The P_O defect in MgO (neutral, 1 unpaired electron) was studied in HSE, where its nearest-neighbor P–Mg distance (6 Mg atoms) equals 2.28 Å and its radial force constant kr between P and each of its 6 nearest Mg neighbours equals 9.6 eV/Å².